DFT results

## AlBaBO3F2 [P6_3/m]
DFT-LDA results
remark: doubtful
hole effective mass (harmonic mean over directions): 4.564 mₑ

## Nb3Fe2Ni [I4/mmm]
HSE results
remark: doubtful
mean atomic volume: 15.0 Å³ per atom

## BiTlCuCs [R3m]
HSE results
computed band gap: 0.00 eV

## ZnCoPtTa [F-43m]
HSE results
remark: not the ground state
average DOS within approximately ±0.2 eV of the Fermi level: 0.058 states/eV per atom
spin polarization near the Fermi level: 97.25 %
largest local spin magnetic moment μ_spin: 1.863 μ_B

## CrO2Cl2 [P2_1], at 1 GPa
LC-ωPBE results
computed smallest direct gap: 8.914 eV

## ZnMg5Se3Te3 [P3m1], -1.5% biaxial strain in the (11-20) plane
BLYP results
hole effective mass (harmonic mean over directions): 0.377 mₑ
E_strained − E_unstrained: 2.754 meV/atom
mean in-plane stress σ∥ (positive = tensile): -0.934 GPa

## TiLa2SrO6 [R-3], on the lattice of SrLa2SnO6
HSE results
computed smallest direct gap: 4.761 eV
Hill shear modulus: 50.13 GPa
VRH Young's modulus: 123.8 GPa
elastic modulus C11: 178.3 GPa
elastic modulus C12: 59.15 GPa
elastic modulus C13: 18.34 GPa

## SnIn2Ni4Ca [R-3m]
PET-OMat-S (machine-learned potential) results
compression modulus: 64 GPa

## AsSe2 [R-3m]
r²SCAN+D3(BJ) results
mean atomic volume: 23.2 Å³ per atom

## AuAlTeSe [P4mm], at 8 GPa
SCAN results
average DOS within approximately ±0.2 eV of the Fermi level: 0.206 states/eV per atom

## stannite-type ZnCu2SiTe4, +0.8% biaxial strain in the (001) plane
SevenNet-l3i5 (machine-learned potential) results
E_strained − E_unstrained: 0.619 meV/atom
mean in-plane stress σ∥ (positive = tensile): 0.465 GPa

## RbB2VO6 [Pmn2_1]
r²SCAN results
net magnetization: 0.00 Bohr magnetons per atom

## HfNaK2OF5 [I4mm]
SevenNet-l3i5 (machine-learned potential) results
wavenumber of the lowest-lying optical phonon at the Brillouin zone centre (negative if imaginary): -70.61 cm⁻¹

## SnSi3O8 [C2], +4.5% biaxial strain in the (001) plane
GGA-PBEsol results
remark: without LO-TO splitting
ω_max(Γ): 1167 cm⁻¹

## Mn4YBaP4 [P4/mmm]
GGA-PBEsol results
remark: without LO-TO splitting
ω_max(Γ): 415 cm⁻¹

## In3AgHf4 [I4/mmm]
vdW-DF-cx results
remark: doubtful: it includes the strain energy of another functional's geometry
enthalpy of formation: -0.16 eV/atom